Calculated properties

When ordered Ba0.25Sr0.75O (Cmmm) is calculated with vdW-DF2 (remark: doubtful), the hole effective mass mh* harmonically averaged over directions is 1.099 mₑ.
We ran DFT (r2SCAN) on Cd2ZnSSe2 (Cmc21) (+2.4% [100] uniaxial strain, lateral dimensions fixed) and found that its hole effective mass mh* harmonically averaged over directions is 0.360 mₑ, its E_strain is 3.460 meV per atom and its uniaxial stress σ (positive in tension) is 2.033 GPa.
We ran r2SCAN+rVV10 on benzene I (C6H6) (+0.75% isotropic strain within the (010) plane) and found that its hole effective mass mh* harmonically averaged over directions is 2.338 mₑ.
When corundum-type In2O3 (R-3c) ([0001], [1-100] shear strain component = +0.75%) is calculated with DFT-PBEsol (remark: doubtful), the hole effective mass mh* harmonically averaged over directions is 1.604 mₑ.
We ran DFT (r2SCAN) on NaLiV2S4 (P-3m1) (in the NaLiTa2S4 lattice) (remark: doubtful: the gap is so narrow that the bands may be inverted) and found that its hole effective mass mh* harmonically averaged over directions is 1.102 mₑ.
We ran DFT (r2SCAN) on Ag2CdSiS2Se2 (C2) (-0.8% isotropic strain within the (001) plane) and found that its hole effective mass mh* harmonically averaged over directions is 1.006 mₑ, its median photon energy hν for optical transitions is 5.491 eV, its E_strain is 0.621 meV per atom and its average in-plane normal stress (+ tensile, − compressive) is -0.481 GPa.
We ran hybrid DFT (HSE06) on YGaI2Cl2 (P-1) (+1% isotropic strain within the (001) plane) (remark: doubtful) and found that its hole effective mass mh* harmonically averaged over directions is 0.796 mₑ.
When C4H5N3O2 (P1) (+3% [100] uniaxial strain, lateral dimensions fixed) is calculated with r2SCAN+rVV10, the hole effective mass mh* harmonically averaged over directions is 1.517 mₑ.
When Cd3Mg2Te5 (R3m) is calculated with DFT (r2SCAN), the hole effective mass mh* harmonically averaged over directions is 0.324 mₑ.
When AlPO4 (P6422) is calculated with DFT (r2SCAN) (remark: doubtful), the hole effective mass mh* harmonically averaged over directions is 2.803 mₑ.
When ZrPd2O6 (P-31m) is calculated with MS2, the hole effective mass mh* harmonically averaged over directions is 1.448 mₑ.
We ran LAK on Sc2Ge2S7 (C2/m) and found that its hole effective mass mh* harmonically averaged over directions is 0.701 mₑ.